First-principles data

- Mo3Al (Pm-3n), free-standing 0.68 nm thick (100) film, 5 atomic layers, both faces Al/Mo-terminated: RPBE on rescaled r2SCAN geometries (remark: this method missed its lab check on elements' work functions) Φ 4.46 eV